Compound, Space group, Case, Method, Result
VSnS2Se2, "P-3m1, no. 164", "bismuth incorporated on the tin sublattice, 1 in 4", r²SCAN+D3(BJ), D(E) averaged from about 0.4 eV below to about 0.4 eV above E_F 0.415 states/eV per atom; degree of spin polarisation around E_F 62.63 %; total magnetization of the cell 4.028 μB; maximum local spin moment 1.366 μB
CoNi3Cu2 (11-20), "P3m1, no. 156", 7.4 Å film, BEEF-vdW, work function 4.56 eV
CV2, "P-3m1, no. 164", "indium incorporated on the vanadium sublattice, 1 in 18", rev-vdW-DF2, D(E) averaged from about 0.4 eV below to about 0.4 eV above E_F 0.633 states/eV per atom
MnCo3Ga4, "P4/mmm, no. 123", -, PBEsol+DMFT, largest local d moment surviving at long times in the paramagnet 2.387 μB; largest instantaneous d-shell moment m_inst 2.861 μB
AuTlS2, P4/mbm, "(100) surface, 3.7 Å film", PBEsol, ionisation energy 4.98 eV
LaPtNi4, "Cmmm, no. 65", -, r²SCAN+rVV10, magnetic moment 0.29 μB per atom
CaIn2Ir4Sn4 (001), "I-42m, no. 121", 9.6 Å film, optB88-vdW, work function 4.66 eV
TaNbGe (001), "Pnma, no. 62", 8.4 Å film, BEEF-vdW, work function 4.49 eV
CsMoTeO6, "P312, no. 149", -, r2SCAN, a-axis lattice constant 5.346 Å; c lattice constant 6.611 Å; calculated density 4.591 g/cm³; average nearest-neighbor distance 2.080 Å; shortest interatomic distance d_min 1.947 Å
AlB2P2Sb, "P3m1, no. 156", -, HSE06, theoretical band-gap energy 0.99 eV
CrB-type YGe, Cmcm, "(110) surface, 15.8 Å film", r²SCAN+D3(BJ), D(E) averaged from about 0.2 eV below to about 0.2 eV above E_F 0.590 states/eV per atom
Mg3BeCd2Se6, "P1, no. 1", -, PBEsol, enthalpy of formation -0.91 eV atom⁻¹